Simulation summary

Fe$_{3}$O$_{12}$H$_{5}$P$_{2}$ (space group No. 8)
functional: r²SCAN+U+rVV10
net magnetization μ₀M with unconstrained spin directions: 0.00 T
net magnetization per magnetic atom after relaxation of the spin directions: 0.00 Bohr magnetons

CrPdSe$_{3}$ (space group No. 10)
functional: r²SCAN+rVV10
density: 6.40 g/cm^3
energy above the lowest-energy combination of other phases: 92 meV atom⁻¹
E$_{coh}$: 3.76 eV per atom
total density of states (TDOS) at E$_{F}$: 0.17 per eV per atom

Ni2ZrRuCl12 (space group P312)
functional: r²SCAN+U+rVV10
shear modulus of elasticity: 12 GPa
Young modulus: 30 GPa

BiAg$_{2}$IO$_{6}$ (space group No. 148)
functional: r²SCAN+rVV10
shear modulus of elasticity: 37 GPa
Young modulus: 101 GPa

Ga$_{3}$Mn$_{4}$Hf$_{2}$C$_{3}$ (space group No. 63)
functional: r2SCAN meta-GGA
total magnetic moment per atom: 0.00 Bohr magnetons per atom

AlHf2O3 (space group P63/mmc)
functional: r2SCAN meta-GGA
total magnetic moment per atom: 0.00 Bohr magnetons per atom

InBa$_{2}$F$_{7}$ (space group No. 14)
functional: r2SCAN meta-GGA
cell volume per atom: 16.1 Å³ per atom

Ba3Os4O12 (space group Im-3m)
functional: r2SCAN meta-GGA
largest local moment: 0.82 Bohr magnetons
saturation magnetisation μ_0M_s: 0.00 T
abs((N_↑ − N_↓)/(N_↑ + N_↓)) at E$_{F}$: 0.00 %
energy of the lowest non-ferromagnetic order relative to the ferromagnetic state: -44.1 meV per magnetic atom

Cd$_{4}$SiAs$_{2}$Te$_{3}$ (space group No. 5)
functional: r²SCAN+rVV10
density: 5.61 g/cm^3
energy above the lowest-energy combination of other phases: 75 meV atom⁻¹
E$_{coh}$: 2.68 eV per atom

TcTiO$_{4}$ (space group No. 1)
functional: r²SCAN+U
net magnetization μ₀M with unconstrained spin directions: 0.00 T
net magnetization per magnetic atom after relaxation of the spin directions: 0.00 Bohr magnetons

NbCrS$_{2}$ (space group No. 7)
functional: r²SCAN+rVV10
largest local moment: 3.55 Bohr magnetons
saturation magnetisation μ_0M_s: 0.00 T
energy of the lowest non-ferromagnetic order relative to the ferromagnetic state: -270 meV per magnetic atom

AgRh$_{7}$Fe$_{8}$ (space group No. 221)
functional: r2SCAN meta-GGA
cell volume per atom: 13.6 Å³ per atom

IrFe (space group No. 129)
functional: r2SCAN meta-GGA
largest local moment: 3.00 Bohr magnetons
saturation magnetisation μ_0M_s: 0.00 T
abs((N_↑ − N_↓)/(N_↑ + N_↓)) at E$_{F}$: 0.00 %
energy of the lowest non-ferromagnetic order relative to the ferromagnetic state: -26 meV per magnetic atom

In2TaO5 (space group P-1)
functional: r2SCAN meta-GGA
cell volume per atom: 13.8 Å³ per atom

AlMn$_{6}$Ti$_{4}$Ge (space group No. 38)
functional: r2SCAN meta-GGA
total magnetic moment per atom: 0.20 Bohr magnetons per atom

YSm$_{2}$LiTe$_{5}$ (space group No. 12)
functional: r2SCAN meta-GGA
formation energy: -1.63 eV per atom

FeN (space group P42/mmc), (101) surface
functional: r2SCAN meta-GGA
E$_{vac}$ − E$_{F}$: 5.34 eV

YGaO3 (space group C2/c)
functional: r2SCAN meta-GGA
total magnetic moment per atom: 0.00 Bohr magnetons per atom

Ba8Sc2Cr4Hf5V2As2O20 (space group P4/mmm)
functional: DFT (PBEsol)
remark: the magnetic order is undecided
total magnetic moment per atom: 0.08 Bohr magnetons per atom

Sr3GaO2 (space group Pmmn)
functional: r2SCAN meta-GGA
density: 4.72 g/cm^3
total density of states (TDOS) at E$_{F}$: 0.17 per eV per atom

NiCoMg(1 0 3) (space group No. 74)
functional: r2SCAN meta-GGA
E$_{vac}$ − E$_{F}$: 4.11 eV

Ni$_{2}$NbHf (space group No. 11)
functional: r2SCAN meta-GGA
density: 10.62 g/cm^3
energy above the lowest-energy combination of other phases: 72 meV atom⁻¹
E$_{coh}$: 5.83 eV per atom
total density of states (TDOS) at E$_{F}$: 0.82 per eV per atom

CdNdFrPo$_{2}$Te (space group No. 63)
functional: r²SCAN+rVV10
remark: 4f levels left out
computed VBM–CBM gap: 1.43 eV

MgSO$_{3}$·5H$_{2}$O (space group No. 1)
functional: r²SCAN+rVV10
density: 1.88 g/cm^3
energy above the lowest-energy combination of other phases: 45 meV atom⁻¹
E$_{coh}$: 3.86 eV per atom

Sc$_{3}$Se$_{3}$S (space group No. 2)
functional: r²SCAN+rVV10
cell volume per atom: 21.8 Å³ per atom

SnSc$_{2}$SiSe$_{6}$ (space group No. 2)
functional: r²SCAN+rVV10
cell volume per atom: 29.3 Å³ per atom

V3Tc3MnRu (space group R-3m), double counting: fixed, kelvin: 600
functional: r²SCAN+DMFT at 600 K with a fixed double counting, paramagnetic
DMFT gap in the paramagnetic phase: 0.0 eV
largest instantaneous local magnetic moment along one axis from DMFT: 2.91 Bohr magnetons

Ce2MnSe4 (space group Pc)
functional: r2SCAN meta-GGA
largest local moment: 4.18 Bohr magnetons
saturation magnetisation μ_0M_s: 0.00 T

Cd$_{2}$PCl (space group No. 115)
functional: HSE06 hybrid DFT
computed VBM–CBM gap: 1.95 eV

Ru$_{3}$Tc(0 1 2) (space group No. 59)
functional: r2SCAN meta-GGA
E$_{vac}$ − E$_{F}$: 4.87 eV

CrKSe$_{2}$ (space group No. 227)
functional: r²SCAN+rVV10
B$_{0}$: 55 GPa

BaV6O16 (space group P-1)
functional: r²SCAN+U
B$_{0}$: 40 GPa